Calculated properties

EAM (force field) predicts that MgTiFe4 in F-43m (+1% uniaxial strain along [111], other dimensions held) has an energy relative to the unstrained structure of 1.142 meV per atom and a longitudinal stress in uniaxial tension (+) or compression (−) of 2.568 GPa. HSE06 gives chalcopyrite silver gallium disulfide (remark: doubtful: two programs disagree under PBEsol) a calculated bandgap of 2.3 eV. When AgGaS2 (I-42d) is measured, the band gap is 2.7 eV (chalcopyrite, 298 K). LDA predicts that AlInSi$_{2}$S$_{6}$ in P312, #149 has a calculated bandgap of 1.5 eV. AM05 gives SnB$_{2}$MoO$_{6}$ in R-3, #148 a near-Fermi-level density of states (DOS, window half-width ≈ 0.2 eV) of 0.442 states/eV per atom, a DOS spin polarization near E$_{F}$ of 100 % and a maximum atom-resolved spin moment of 1.633 Bohr magnetons. r2SCAN predicts that CuAl$_{3}$P$_{2}$S$_{2}$ in P-4m2, #115 has an E$_{f}$ of -0.9 eV per atom. LDA gives FeN$_{3}$O$_{3}$Br in P6$_{3}$mc, #186 (at a pressure of 1 GPa) (remark: doubtful) a hole eff. mass (directional harmonic avg.) of 2.525 m₀. r2SCAN gives BaAu$_{2}$P$_{4}$ in Fddd, #70 a calculated minimum vertical band gap of 0.885 eV. PET-OMat-S (machine-learned potential) gives NiInSn in F-43m, #216 a modulus of rigidity (Hill average) of 34.60 GPa, a VRH Young's modulus of 90.44 GPa, an elastic stiffness coefficient c$_{11}$ of 131.1 GPa, an elastic stiffness coefficient c$_{12}$ of 51.62 GPa, an elastic stiffness coefficient c$_{44}$ of 31.54 GPa and a Poisson's ratio (Voigt–Reuss–Hill average) of 0.307. PBEsol gives V$_{2}$CrN in P6$_{3}$/mmc, #194 (at the lattice parameters of Ti$_{2}$CrN) a near-Fermi-level density of states (DOS, window half-width ≈ 0.2 eV) of 0.983 states/eV per atom, a DOS spin polarization near E$_{F}$ of -12.96 % and a maximum atom-resolved spin moment of 1.894 Bohr magnetons. r2SCAN predicts that MgVRh$_{2}$ in Fm-3m, #225 has a volume per atom of 14 Å³ per atom. SevenNet-0 (machine-learned potential) gives Pb4Sn3Se7 in R3m a frequency of the lowest Γ-point optical mode (negative values denote imaginary frequencies) of -32.25 cm^-1. PET-OMat-S (machine-learned potential) predicts that CoNiCuAl2 in P3m1 has an E$_{f}$ of -0.3 eV per atom. LDA predicts that Y$_{3}$Ag$_{4}$Al$_{2}$ in C2/m, #12 has a frequency of the lowest Γ-point optical mode (negative values denote imaginary frequencies) of 36.31 cm^-1. r2SCAN predicts that Ca$_{2}$MgSi$_{2}$Se$_{7}$ in P-42$_{1}$m, #113 has an electron effective mass m* of 0.40 m₀. r2SCAN+D3(BJ) predicts that W$_{3}$MoSe$_{4}$Te$_{4}$ in Pm, #6 ((001) plane strained biaxially by +3%, remaining dimensions unchanged) has a near-Fermi-level density of states (DOS, window half-width ≈ 0.4 eV) of 0.274 states/eV per atom, an energy relative to the unstrained structure of 25.52 meV per atom and a direction-averaged in-plane stress σ$_{ip}$ (positive for tension) of 5.360 GPa. vdW-DF-C09 gives V$_{2}$CrS$_{4}$Se$_{2}$ in P3m1, #156 ((0001) biaxial strain, ε = +2.25%) a near-Fermi-level density of states (DOS, window half-width ≈ 0.2 eV) of 0.452 states/eV per atom, a DOS spin polarization near E$_{F}$ of -48.39 % and a maximum atom-resolved spin moment of 0.726 Bohr magnetons.